erbium osmium germanide Er4Os7Ge6 in Im-3m by r2SCAN -> V/N 16.7 A^3/atom
IrSiTe in P21/c by r2SCAN+rVV10 -> E_f -0.55 eV atom⁻¹
lithium manganese telluride LiMnTe2 in I-42d by r2SCAN -> calculated bandgap energy 0.00 eV
V2TeO7 in P212121 by r2SCAN -> magnetic moment 0.00 μ_B/atom
Zr2SiAsSe2 in P21/m, (001) surface by RPBE -> E_ads of CO (RPBE) -0.09 eV
Sc2SiS in Cmcm by r2SCAN -> calculated bandgap energy 0.00 eV
lithium bismuth oxide Li3BiO4 in P2/c, Vac_O^{×} defect by r2SCAN+rVV10 -> change in net spin moment caused by a single vacancy 0.00 μ_B
WO2 in P21, (010) surface by r2SCAN+U (remark: may be polar) -> specific surface energy 1.87 J m-2
Cr-Pt compound CrPt2 in I4/mmm by r2SCAN -> shear modulus of elasticity 109 GPa, elastic modulus (E) 280 GPa
barium magnesium silicide BaMg4Si2 in P42/mnm by r2SCAN -> incompressibility 48 GPa
(001) Ti3BeGe4Sb2 surface in P4/nmm by r2SCAN -> ΔE_F* (r2SCAN) -0.38 eV
aluminum oxide hydroxide in I4/m by r2SCAN -> E_f -2.43 eV atom⁻¹; vs experiment: AlO(OH) (boehmite, Cmcm): formation enthalpy = -998.5 kJ/mol, or -2.587 eV/atom (298 K)
Sb2O4(SO4) in P2/c by HSE06 -> E_f -1.22 eV atom⁻¹
Pd6In2B in P63mc by PBEsol -> shear modulus of elasticity 52 GPa, elastic modulus (E) 141 GPa
magnesium nickel arsenide Mg3Ni20As6 in Fm-3m, (111)-oriented surface by RPBE -> DFT-RPBE adsorption energy E_ads of H -0.37 eV, E_ads of OH (RPBE) 0.14 eV, E_ads(H) − E_ads(OH) (RPBE) -0.51 eV
CoRuAlSi in P21 by r2SCAN -> crystal density 7.20 g cm⁻³, E_hull (compound itself excluded from the hull) 128 meV/atom, E_coh 5.33 eV atom⁻¹, DOS(EF) 0.34 per eV per atom